gas-phase dissociative ionization e⁻ + Se(OiPr)2 → Se(OiPr)⁺ + OiPr + 2 e⁻
functional: ωB97M-V//ωB97X-D3(BJ)
remark: not checked against measurements
thermochemical threshold energy at 0 K: 10.84 eV

clean TiN(100) surface, ordered monolayer of the phosphonic acid C18H39O3P (R-PO(OH)2 → RPO3H* + ½ H2, R = octadecyl), surface density 3.2 molecules per nm², 2 in each cell
functional: BEEF-vdW on rev-vdW-DF2 geometries
remark: this kind of calculation missed its lab check; such changes were mostly too negative
change in work function on coating: 0.44 eV

HCOOH(a) → HCO(a) + OH(a) on Mo(110) precovered with 2.9 × 10¹⁴ (CH3)3CN/cm², simulation cell of 1.75 nm² in the surface plane
functional: r2SCAN+rVV10//rev-vdW-DF2
remark: the same calculation in rev-vdW-DF2 missed its lab check on clean surfaces' barriers
activation barrier from the adsorbed reactant: 0.36 eV
reverse activation barrier from the separately adsorbed products: 1.85 eV

non-crystalline In–Ga–Zn oxide with [In]:[Ga]:[Zn] = 1:4:1, In atom (bonded to 6 O; 3.96 Å from the defect) at an O vacancy (charge 0; the missing O was bonded to 2 Ga; nearest metals Ga at 1.7 Å, Ga at 1.7 Å, Zn at 2.7 Å, Ga at 2.9 Å and Zn at 3.1 Å)
functional: HSE06 on r2SCAN geometries
remark: such values missed their lab check, which had only other elements; a learned potential made the glass
quadrupole coupling C_Q of ¹¹⁵In: 266 MHz

F-terminated m-HfO2(-111) (18.3 F nm⁻²), ligand transfer F* + TiCl4 → Cl* + TiFCl3, which hands Cl to a top Hf atom (originally bonded to 5 F and 3 O; already with 2 Cl in place of as many F; already 2.8 Å from its original site), lateral cell area of 1.31 nm²
functional: transition-state theory on rev-vdW-DF2//r2SCAN+rVV10
remark: r2SCAN+rVV10 missed its lab check on barriers; a higher saddle may lie on the way; a ligand has nearly transferred in the adsorbed state; a lower path may exist; the barrier may be largely the molecule's release from another site; the starting surface has a lower form; the surface is metastable, as it has a lower form
log10 of the rate constant of crossing the barrier in s⁻¹ (from the adsorbed state, 150 °C): -4.3
log10 of the rate constant of crossing the barrier in s⁻¹ (from the adsorbed state, 250 °C): -1.2
log10 of the rate constant of crossing the barrier in s⁻¹ (from the adsorbed state, 350 °C): 1.0

diffusion of subsurface B toward the Ru(10-10) surface, B coverage 1.4 nm⁻², lowest-energy subsurface site (depth ≤ 2.15 Å) → lowest-energy adsorption site
functional: RPBE + harmonic transition-state theory on rescaled rev-vdW-DF2 geometries and vibrations
remark: not checked against measurements; a host atom moved far off its site
log10 of the rate constant in s⁻¹ (200 °C): 4.4
log10 of the rate constant in s⁻¹ (300 °C): 5.9
log10 of the rate constant in s⁻¹ (400 °C): 7.0

rock-salt MgO, point defect Li_i, net charge +1 e
functional: r2SCAN + T-matrix
remark: not checked against measurements; the defect's scattering is probably a little low; a charged defect's resonance can depend on the cell's size
lowest resonant phonon-scattering frequency (sharp or broad, from the scattering phase shifts): 7.3 THz

(CH3)2NNH2(a) → CH3N(CH2)NH2(a) + H(a) on the Rh(111) surface with a preadsorbed chlorine density of 6.0 atoms/nm², simulation cell of 1.01 nm² in the surface plane
functional: rev-vdW-DF2
remark: this method missed its lab check on clean surfaces' barriers
activation barrier from the adsorbed reactant: 0.66 eV
energy of the transition state less that on the clean surface, both relative to the gas: 0.15 eV

diamond cubic Si, Sb_Si–Au_Si, charge -1, spin 1/2, about Cs symmetry, nucleus: Si with 4 Si at 2.36 to 2.37 Å, 5.89 Å from the atom with the most spin, mean of 2 alike
functional: r2SCAN on HSE06 geometries
net spin on the atom (in its Voronoi cell): 0.036 electrons

one Ga atom on free-standing monolayer 1T-HfS2 with two S vacancies, one in each face and as close as they can be
functional: HSE06+rVV10 on r2SCAN+rVV10 geometries
remark: not checked against measurements; may not be converged; assumes that the spin changes freely
barrier to pass through the sheet from its deepest site: 0.24 eV

LaCl3 (10-10), reaction La* + Cl* + Htfac(g) → La(tfac)* + HCl(g) (tfac = trifluoroacetylacetonate) at a top La atom (originally bonded to 8 Cl), lateral cell area of 1.96 nm²
functional: RPBE//r2SCAN+rVV10
remark: not checked against measurements
reaction energy of the ligand's uptake: 0.30 eV

gaseous SbH2(SiMe3), name: dihydrido(trimethylsilyl)antimony
functional: binary-encounter-Bethe (BEB) theory on G0W0 levels//ωB97X-D3(BJ)
remark: not checked against measurements
electron energy at the peak of the ionization cross section: 62 eV